[r2SCAN] orthorhombic BaLu2ZnO5 (space group Immm, #71): net magnetic moment = 0.00 μB per atom
[PBE] orthorhombic K2HfS3 (space group Cmc21, #36): net magnetic moment = 0.00 μB per atom
[PBE] K2SrSn4 (space group Cmcm): net magnetic moment = 0.00 μB per atom
[r2SCAN+rVV10] NaPbAsTe3 (space group Cm): net magnetic moment = 0.00 μB per atom
[r2SCAN+U] KFe2F6 (space group P-31c) (remark: the magnetic order is undecided): net magnetic moment = 0.00 μB per atom
[r2SCAN+U+rVV10] Tl3MnBr5 (space group P63/mcm): net magnetic moment = 0.00 μB per atom
[PBE0] cubic TaIrSn (space group F-43m, #216): net magnetic moment = 0.00 μB per atom
[r2SCANh] BaAl4S7 (space group Cm): net magnetic moment = 0.00 μB per atom
[r2SCAN] cubic KBa2BrO6 (space group Fm-3m, #225): net magnetic moment = 0.00 μB per atom
[PBE] orthorhombic KBCl4 (space group Ama2, #40): net magnetic moment = 0.00 μB per atom
[r2SCAN+rVV10] trigonal Mn2PN3 (space group P31, #144): net magnetic moment = 1.67 μB per atom
[r2SCAN] tetragonal BaTi2Rh4Ge2 (space group P4/mmm, #123): net magnetic moment = 0.00 μB per atom
[r2SCAN] hexagonal ZnMn2N2 (space group P63/mmc, #194): net magnetic moment = 0.00 μB per atom
[r2SCAN] hexagonal Ti2Al3C4 (space group P63/mmc, #194): net magnetic moment = 0.00 μB per atom
[r2SCAN] Cr5Ga2Si (space group I4/mcm): net magnetic moment = 0.00 μB per atom
[PBE] lanarkite-type Pb2O(SeO4): net magnetic moment = 0.00 μB per atom